DFT results

formula; functional; remark; minimum energy thermochemically required for the reaction at 0 K [eV]
the gas-phase dissociative electron attachment e⁻ + V(NH2)4 → V(NH2)3⁻ + NH2; B2GP-PLYP-D3(BJ)//ωB97X-D3(BJ); not checked against measurements; 2.97
dissociative electron attachment to gas-phase MoO2Cl(OH) yielding MoO2(OH)⁻ + Cl; PBE0-D3(BJ)//ωB97X-D3(BJ); not checked against measurements; 2.51
the gas-phase dissociative ionization e⁻ + SeCl(NCO) → Se(NCO) + Cl⁺ + 2 e⁻; B2GP-PLYP-D3(BJ)//ωB97X-D3(BJ); not checked against measurements; 15.29
dissociative electron attachment to gas-phase CF2ClBr yielding CF2Cl⁻ + Br; r2SCAN-D4//ωB97X-D3(BJ); not checked against measurements; 0.78
gas-phase DEA pathway of B(SiCl3)Cl2 with BCl2⁻ as the ionic fragment and SiCl3 as the neutral fragment; PBE0-D3(BJ)//ωB97X-D3(BJ); not checked against measurements; 2.43
gas-phase dissociative electron attachment e⁻ + AlMe2(OAc) → AlMe2⁻ + OAc; ωB97M-V//ωB97X-D3(BJ); not checked against measurements; 5.23
the gas-phase dissociative ionization e⁻ + CFBrI → CBrI + F⁺ + 2 e⁻; B2GP-PLYP-D3(BJ)//ωB97X-D3(BJ); not checked against measurements; 21.64
the gas-phase dissociative ionization e⁻ + Zn(CH2Ph)Cl → ZnCl + CH2Ph⁺ + 2 e⁻; B2GP-PLYP-D3(BJ)//ωB97X-D3(BJ); not checked against measurements; 9.75
dissociation of an isolated SiCl(NCO) molecule into Si(NCO) and Cl⁻ upon capture of a free electron; B2GP-PLYP-D3(BJ)//ωB97X-D3(BJ); not checked against measurements; 0.88
gas-phase ion-pair process e⁻ + Al(SiCl3)Cl2 → AlCl2⁺ + SiCl3⁻ + e⁻; CCSD(T)//ωB97X-D3(BJ); not checked against measurements; 7.96
the gas-phase dissociative electron attachment e⁻ + BMe2(NEtMe) → BMe2⁻ + NEtMe; r2SCAN-D4//ωB97X-D3(BJ); not checked against measurements; 5.00
gas-phase dissociative ionization e⁻ + SeH(tBu) → Se(tBu) + H⁺ + 2 e⁻; r2SCAN-D4//ωB97X-D3(BJ); not checked against measurements; 16.79
appearance of O⁺ from gaseous RhOF under electron impact (co-products: RhF + 2 e⁻); B2GP-PLYP-D3(BJ)//ωB97X-D3(BJ); not checked against measurements; 17.98
the gas-phase ion-pair formation e⁻ + SeOF3 → SeOF2⁺ + F⁻ + e⁻; CCSD(T)//ωB97X-D3(BJ); not checked against measurements; 9.37
electron-impact ion-pair formation from gas-phase SnCl2Br2 giving SnCl2Br⁺ and Br⁻; ωB97M-V//ωB97X-D3(BJ); not checked against measurements; 8.22
the gas-phase dissociative electron attachment e⁻ + MoH2F3 → MoH2F2⁻ + F; B2GP-PLYP-D3(BJ)//ωB97X-D3(BJ); "not checked against measurements; a ground state's spin is unsure"; 2.98